Computed values

scalar-relativistic PBE0 gives an isolated pair of neutral Ru and Pd atoms (lowest electronic state found, head-on collision, by centre-of-mass energy) (remark: not checked against measurements) a distance of closest approach at 1 eV of 1.878 Å, a distance of closest approach at 3 eV of 1.787 Å, a distance of closest approach at 10 eV of 1.601 Å, a distance of closest approach at 30 eV of 1.391 Å, a distance of closest approach at 100 eV of 1.138 Å and a distance of closest approach at 300 eV of 0.915 Å.
scalar-relativistic MP2 predicts that an isolated neutral Ge–In atom pair (lowest electronic state found, head-on collision, by centre-of-mass energy) (remark: not checked against measurements) has a distance of closest approach at 1 eV of 1.953 Å, a distance of closest approach at 3 eV of 1.829 Å, a distance of closest approach at 10 eV of 1.619 Å, a distance of closest approach at 30 eV of 1.381 Å, a distance of closest approach at 100 eV of 1.117 Å and a distance of closest approach at 300 eV of 0.890 Å.
scalar-relativistic Hartree-Fock predicts that an isolated neutral N–Mo atom pair (lowest electronic state found, head-on collision, by centre-of-mass energy) (remark: not checked against measurements) has a distance of closest approach at 1 eV of 1.453 Å, a distance of closest approach at 3 eV of 1.348 Å, a distance of closest approach at 10 eV of 1.196 Å, a distance of closest approach at 30 eV of 1.026 Å, a distance of closest approach at 100 eV of 0.824 Å and a distance of closest approach at 300 eV of 0.630 Å.
scalar-relativistic LDA predicts that an isolated neutral Ni–Cd atom pair (lowest electronic state found, head-on collision, by centre-of-mass energy) (remark: not checked against measurements) has a distance of closest approach at 1 eV of 1.883 Å, a distance of closest approach at 3 eV of 1.742 Å, a distance of closest approach at 10 eV of 1.555 Å, a distance of closest approach at 30 eV of 1.339 Å, a distance of closest approach at 100 eV of 1.082 Å and a distance of closest approach at 300 eV of 0.840 Å.
scalar-relativistic ωB97M-V gives an isolated neutral N–Y atom pair (lowest electronic state found, head-on collision, by centre-of-mass energy) (remark: not checked against measurements) a distance of closest approach at 1000 eV of 0.4137 Å and a distance of closest approach at 3000 eV of 0.266 Å.
scalar-relativistic CCSD(T) gives an isolated neutral Ag–Cd atom pair (lowest electronic state found, head-on collision, by centre-of-mass energy) (remark: not checked against measurements; less sure, as one determinant describes the pair poorly) a distance of closest approach at 100 eV of 1.226 Å.
scalar-relativistic ωB97M-V gives an isolated pair of neutral H and Sn atoms (lowest electronic state found, head-on collision, by centre-of-mass energy) (remark: not checked against measurements) a distance of closest approach at 1000 eV of 0.2016 Å and a distance of closest approach at 3000 eV of 0.1079 Å.
scalar-relativistic MP2 gives an isolated pair of neutral S and Kr atoms (lowest electronic state found, head-on collision, by centre-of-mass energy) (remark: not checked against measurements) a distance of closest approach at 1000 eV of 0.525 Å.
scalar-relativistic CCSD(T) gives an isolated neutral Ag–Sb atom pair (lowest electronic state found, head-on collision, by centre-of-mass energy) (remark: not checked against measurements) a distance of closest approach at 1 eV of 2.034 Å, a distance of closest approach at 3 eV of 1.921 Å, a distance of closest approach at 10 eV of 1.723 Å, a distance of closest approach at 30 eV of 1.496 Å, a distance of closest approach at 100 eV of 1.230 Å and a distance of closest approach at 300 eV of 0.979 Å.
scalar-relativistic LDA predicts that an isolated neutral Mg–P atom pair (lowest electronic state found, head-on collision, by centre-of-mass energy) (remark: not checked against measurements) has a distance of closest approach at 1 eV of 1.811 Å, a distance of closest approach at 3 eV of 1.680 Å, a distance of closest approach at 10 eV of 1.436 Å, a distance of closest approach at 30 eV of 1.121 Å, a distance of closest approach at 100 eV of 0.812 Å and a distance of closest approach at 300 eV of 0.595 Å.
scalar-relativistic r²SCAN predicts that an isolated neutral Zn–Se atom pair (lowest electronic state found, head-on collision, by centre-of-mass energy) (remark: not checked against measurements) has a distance of closest approach at 1 eV of 1.743 Å, a distance of closest approach at 3 eV of 1.647 Å, a distance of closest approach at 10 eV of 1.469 Å, a distance of closest approach at 30 eV of 1.255 Å, a distance of closest approach at 100 eV of 1.004 Å and a distance of closest approach at 300 eV of 0.798 Å.
scalar-relativistic PBE0 gives an isolated neutral Tc–In atom pair (lowest electronic state found, head-on collision, by centre-of-mass energy) (remark: not checked against measurements) a distance of closest approach at 1 eV of 2.043 Å, a distance of closest approach at 3 eV of 1.933 Å, a distance of closest approach at 10 eV of 1.736 Å, a distance of closest approach at 30 eV of 1.494 Å, a distance of closest approach at 100 eV of 1.198 Å and a distance of closest approach at 300 eV of 0.939 Å.
scalar-relativistic Hartree-Fock predicts that an isolated pair of neutral Sc and Pb atoms (lowest electronic state found, head-on collision, by centre-of-mass energy) (remark: not checked against measurements) has a distance of closest approach at 300 eV of 0.899 Å, a distance of closest approach at 1000 eV of 0.651 Å and a distance of closest approach at 3000 eV of 0.4595 Å.
scalar-relativistic r²SCAN predicts that an isolated neutral Sb–La atom pair (lowest electronic state found, head-on collision, by centre-of-mass energy) (remark: not checked against measurements) has a distance of closest approach at 300 eV of 1.015 Å, a distance of closest approach at 1000 eV of 0.743 Å and a distance of closest approach at 3000 eV of 0.535 Å.
scalar-relativistic Hartree-Fock gives an isolated pair of neutral O and Na atoms (lowest electronic state found, head-on collision, by centre-of-mass energy) (remark: not checked against measurements) a distance of closest approach at 1 eV of 1.538 Å, a distance of closest approach at 3 eV of 1.415 Å, a distance of closest approach at 10 eV of 1.214 Å, a distance of closest approach at 30 eV of 0.923 Å, a distance of closest approach at 100 eV of 0.652 Å and a distance of closest approach at 300 eV of 0.4666 Å.
scalar-relativistic ωB97M-V gives an isolated pair of neutral N and W atoms (lowest electronic state found, head-on collision, by centre-of-mass energy) (remark: not checked against measurements) a distance of closest approach at 300 eV of 0.660 Å, a distance of closest approach at 1000 eV of 0.4592 Å and a distance of closest approach at 3000 eV of 0.3096 Å.
scalar-relativistic ωB97M-V predicts that an isolated pair of neutral Mo and Tc atoms (lowest electronic state found, head-on collision, by centre-of-mass energy) (remark: not checked against measurements) has a distance of closest approach at 1000 eV of 0.675 Å and a distance of closest approach at 3000 eV of 0.4783 Å.
scalar-relativistic CCSD(T) gives an isolated pair of neutral Ni and Pt atoms (lowest electronic state found, head-on collision, by centre-of-mass energy) (remark: not checked against measurements; lacks spin-orbit coupling, which matters here) a distance of closest approach at 30 eV of 1.333 Å and a distance of closest approach at 100 eV of 1.089 Å.
scalar-relativistic CCSD(T) gives an isolated neutral Se–Bi atom pair (lowest electronic state found, head-on collision, by centre-of-mass energy) (remark: not checked against measurements; lacks spin-orbit coupling, which matters here) a distance of closest approach at 1 eV of 1.958 Å, a distance of closest approach at 3 eV of 1.880 Å, a distance of closest approach at 10 eV of 1.716 Å, a distance of closest approach at 30 eV of 1.495 Å and a distance of closest approach at 100 eV of 1.210 Å.
scalar-relativistic Hartree-Fock predicts that an isolated neutral As–Pt atom pair (lowest electronic state found, head-on collision, by centre-of-mass energy) (remark: not checked against measurements; lacks spin-orbit coupling, which matters here) has a distance of closest approach at 1 eV of 1.936 Å, a distance of closest approach at 3 eV of 1.811 Å, a distance of closest approach at 10 eV of 1.618 Å, a distance of closest approach at 30 eV of 1.408 Å and a distance of closest approach at 100 eV of 1.155 Å.
scalar-relativistic r²SCAN gives an isolated pair of neutral Se and Au atoms (lowest electronic state found, head-on collision, by centre-of-mass energy) (remark: not checked against measurements) a distance of closest approach at 1 eV of 1.825 Å, a distance of closest approach at 3 eV of 1.751 Å, a distance of closest approach at 10 eV of 1.605 Å, a distance of closest approach at 30 eV of 1.410 Å, a distance of closest approach at 100 eV of 1.163 Å and a distance of closest approach at 300 eV of 0.934 Å.
scalar-relativistic Hartree-Fock gives an isolated neutral N–Br atom pair (lowest electronic state found, head-on collision, by centre-of-mass energy) (remark: not checked against measurements) a distance of closest approach at 1 eV of 1.536 Å, a distance of closest approach at 3 eV of 1.419 Å, a distance of closest approach at 10 eV of 1.244 Å, a distance of closest approach at 30 eV of 1.057 Å, a distance of closest approach at 100 eV of 0.832 Å and a distance of closest approach at 300 eV of 0.606 Å.
scalar-relativistic LDA gives an isolated neutral Be–Br atom pair (lowest electronic state found, head-on collision, by centre-of-mass energy) (remark: not checked against measurements) a distance of closest approach at 1 eV of 1.409 Å, a distance of closest approach at 3 eV of 1.348 Å, a distance of closest approach at 10 eV of 1.211 Å, a distance of closest approach at 30 eV of 1.011 Å, a distance of closest approach at 100 eV of 0.734 Å and a distance of closest approach at 300 eV of 0.518 Å.
scalar-relativistic LDA predicts that an isolated neutral Zr–Te atom pair (lowest electronic state found, head-on collision, by centre-of-mass energy) (remark: not checked against measurements) has a distance of closest approach at 1000 eV of 0.702 Å and a distance of closest approach at 3000 eV of 0.4987 Å.